CaLa2Ag2 (P4/mbm) by r²SCAN → mean Bader charge (La) 1.13 e, mean Bader charge (Ag) -1.61 e
InSb2Se (R3m) by r2SCAN+rVV10 → mean Bader charge (In) 0.77 e, mean Bader charge (Sb) 0.01 e, mean Bader charge (Se) -0.79 e